Calculated properties

PBE predicts that RhAl (R$\bar{3}$m) (remark: doubtful) has an average DOS within approximately ±0.4 eV of the Fermi level of 0.298 states/eV per atom.

PBEsol predicts that a neutral Cu vacancy (next to 1 As, 4 Cu and 4 Sb) in Cu4SbAs (P4mm) (24-atom cell) has an average DOS within approximately ±0.4 eV of the Fermi level of 0.318 states/eV per atom.

rev-vdW-DF2 predicts that a neutral vacant Ge site (site 7 of 11) in Ge$_{11}$Si$_4$C (Pm) (32-site supercell) has an average DOS within approximately ±0.4 eV of the Fermi level of 0.081 states/eV per atom.

r2SCAN gives substitutional Ga on the Fe site in SrFeO$_2$ (P4/mmm) (1 in every 8 substituted) an average DOS within approximately ±0.4 eV of the Fermi level of 0.298 states/eV per atom, a spin polarization around the Fermi energy of -65.88 %, a cell spin magnetic moment of 23.71 Bohr magnetons and a largest atomic spin magnetic moment of 3.360 Bohr magnetons.

LDA gives substitutional Cu on the Co site (site 4 of 4) in VCo$_4$Ni$_3$Si$_4$ (Pm) (25% Cu substitution) an average DOS within approximately ±0.4 eV of the Fermi level of 0.765 states/eV per atom, a spin polarization around the Fermi energy of -1.05 %, a cell spin magnetic moment of 0.440 Bohr magnetons and a largest atomic spin magnetic moment of 0.153 Bohr magnetons.

r2SCAN predicts that substitutional Pb on the Nb site in NbWMo (P3m1) (1 in every 9 substituted) has an average DOS within approximately ±0.4 eV of the Fermi level of 0.537 states/eV per atom.

LDA (VWN) gives TaCrAlC (P-3m1) (remark: doubtful: the average over energy may be far from the value at the Fermi level itself, and can even change the other way) an average DOS within approximately ±0.4 eV of the Fermi level of 0.611 states/eV per atom.

PBE predicts that substitutional Hg on the In site (next to 9 Al, 4 Cu and 2 In) in CuInAl (Amm2) (25% Hg substitution) has an average DOS within approximately ±0.4 eV of the Fermi level of 0.356 states/eV per atom.

PBE gives substitutional Pb on the Al site in C15 CaAl$_2$ (Fd$\bar{3}$m) (1 in every 16 substituted) an average DOS within approximately ±0.4 eV of the Fermi level of 0.489 states/eV per atom.

PBEsol gives a neutral Mo-on-W antisite defect in ordered W$_{0.25}$Mo$_{0.75}$ (P4/mmm) (32-site supercell) an average DOS within approximately ±0.4 eV of the Fermi level of 0.604 states/eV per atom.

PBEsol gives a neutral vacant Ag site in AgInSe$_2$ (P4/nmm) (32-site supercell) an average DOS within approximately ±0.4 eV of the Fermi level of 0.329 states/eV per atom.

AM05 predicts that HfNbTiGeO$_8$ (P222) (remark: doubtful: the cells may be in different spin or electronic states, so their differences needn't come from the stated change) has an average DOS within approximately ±0.4 eV of the Fermi level of 0.305 states/eV per atom, a spin polarization around the Fermi energy of 32.51 % and a largest atomic spin magnetic moment of 0.380 Bohr magnetons.